Crystal & Case & Theory & Remark & Result \\
\hline
4H-SiC & B$_{C}$-B$_{Si}$ associate, 4H polytype, charge 0, on the C site with 4 Si at 1.89 Å and the Si site with 4 C at 1.89 to 1.90 Å, atom: B with 3 Si at 1.92 Å, part of the defect & PBEsol ΔSCF on r2SCAN geometries & such values missed their lab check, which had only other elements; less sure, as charge may have moved towards the hole & B 1s binding energy minus that of boron substituting for silicon in charge state -1 -1.54 eV \\
h-BN & Mg$_{B}$-O$_{N}$ associate, at the measured lattice, charge 0, atom: B with 1 O at 1.41 Å and 2 N at 1.43 to 1.44 Å, 1.4 Å from the defect & PBEsol ΔSCF on r2SCAN geometries & such values missed their lab check, which had only other elements & change in boron 1s binding energy from its perfect-crystal value 0.99 eV \\